{"formula": "reaction Mo((CH3)3CN)2Cl2* → Mo((CH3)3CN)2Cl* + Cl* on Mo(110) precovered with 9.1 NH per nm²", "case": "lateral cell area: 1.75 nm²", "xc": "optB88-vdW//rev-vdW-DF2", "remark": "the same calculation in rev-vdW-DF2 missed its lab check on clean surfaces' barriers; the layer rearranges into a higher form than its reference, and a lower one may exist; the layer has a lower arrangement that the search missed; the barrier may be far too high, as the path may not begin at the reactant's lowest pose; no saddle was found on the path", "energy of the proposed path's top above the adsorbed reactant [eV]": 0.31}